DFT results

According to optB88-vdW//rev-vdW-DF2, NH₂* → NH* + H* on Mo(321) (remark: not checked against measurements) has a reaction energy (each species adsorbed separately) of -0.38 eV.

At the r2SCAN+rVV10 level, the ligand transfer O* + SF4 → O-SF3* + F*, which hands F to a top Si atom (originally bonded to 4 O) on amorphous SiO₂ with 1.4 free OH groups per square nanometre (1.45 nm² cell) (remark: not checked against measurements; one patch of a glass that a learned potential made; other bonds change too; the site is in a strained three-membered ring; the surface is metastable, as it has a lower form) shows a reaction energy (from the separated reactants to the product) of -1.81 eV.

According to RPBE//rev-vdW-DF2, the reaction RuCp2* + O* → Ru(cyclo[CCHCHCHCH])(Cp)* + OH* on Ru(10-11) (remark: this method puts whole depositions too far uphill) has a reaction energy (each species adsorbed separately) of -1.64 eV.

According to rev-vdW-DF2//r2SCAN+rVV10, the reaction H* + H* → H2(g) (recombinative desorption) at neighbouring atoms of two dimers in one row (Si-H and Si-H) on H-covered Si0.5Ge0.5(001)-2×1, strained to the lattice of Si (−2.0%) (2.36 nm² cell) (remark: not checked against measurements; one random arrangement of the alloy) has a reaction energy (to the separated products) of 2.29 eV, a reaction energy (to the adsorbed products, before desorption) of 2.22 eV and a desorption energy of the gaseous product of 0.07 eV.

At the RPBE//rev-vdW-DF2 level, CCHCHCC* → CCHCHC* + C* on Ir(211) (remark: not checked against measurements) shows a reaction energy (each species adsorbed separately) of -0.05 eV.

According to HSE06-D3(BJ)//r2SCAN+rVV10 with a ωB97M-V cluster correction, the etch step (*N)2(*NH)SiBr + HF(g) → (*N)2SiBrF···*NH2 (HF adding across the Si-N back bond (to *NH)) on β-Si₃N₄(0001) slab capped with 6.0 NH₂/nm² and 6.0 NH/nm² (1.50 nm² cell) (remark: not checked against measurements; other bonds change too; the product isn't quite the equation's) has a reaction energy (from the separated reactants to the product) of -0.84 eV.

According to ωB97M-V//r2SCAN+rVV10 with a CCSD(T) cluster correction, the reaction C2H5* → H* + C2H4(g) (β-hydride elimination; the group's β H atom goes to the Si atom that bore the alkyl) at the two atoms of one dimer (Si-C2H5 and Si-H) on H-terminated Si(001)-(2×1) except at the reaction site (2.36 nm² cell) (remark: not checked against measurements) has a reaction energy (to the separated products) of 1.58 eV, a reaction energy (to the adsorbed products, before desorption) of 1.41 eV and a desorption energy of the gaseous product of 0.17 eV.

At the HSE06-D3(BJ)//r2SCAN+rVV10 level, the reaction [C4H9O3P]H* + MoCl5 → [C4H9O3P]MoCl4* + HCl at a full inhibitor layer of butylphosphonic acid (bound by BuPO3H2 + OH* → PC4H10O3* + H2O; 1.4 per nm²), less one molecule per cell, on amorphous WO3 with 4.1 OH per nm² (a model of tungsten's native oxide) (1.46 nm² cell) (remark: not checked against measurements; one patch of a glass that a learned potential made) shows a reaction energy (from the separated reactants to the separated products) of -0.41 eV.

At the RPBE//rev-vdW-DF2 level, the reaction Ti(CH3CH(CH3)O)3(CH3C(CH3)O)* → Ti(CH3CH(CH3)O)3* + CH3C(CH3)O* on Si-terminated C49-TiSi2(021) (axes a < c < b) (remark: this method puts whole depositions too far uphill; the surface itself rearranges) shows a reaction energy (each species adsorbed separately) of 0.25 eV.

According to optB88-vdW//rev-vdW-DF2, the decomposition of NH₂N* into NH₂* and N* over Hf/N-terminated HfN(100) (remark: not checked against measurements; the program warned about an electronic state) has a reaction energy (each species adsorbed separately) of -1.15 eV.

At the RPBE//rev-vdW-DF2 level, SiClF₂* → SiClF* + F* on the Si-terminated CoSi₂(111) surface (remark: not checked against measurements) shows a reaction energy (each species adsorbed separately) of 0.40 eV.

According to optB88-vdW//rev-vdW-DF2, SiH₂Br* → SiHBr* + H* on W(110) (remark: not checked against measurements) has a reaction energy (each species adsorbed separately) of -0.39 eV.